Simulation summary

SeTeW (C2/m, #12), ordered C2/m structure with 55% unlike-atom pairs by PET-OMAD-S+D3(BJ) (machine-learned potential) => relative energy vs. the C2/m ordering with 65% heteroatomic pairs 1.783 meV per atom
WSeS (tungsten sulfoselenide) (Imm2, #44) by PET-OMAD-S+D3(BJ) (machine-learned potential) => relative energy vs. the C2/m ordering with 65% heteroatomic pairs -0.640 meV per atom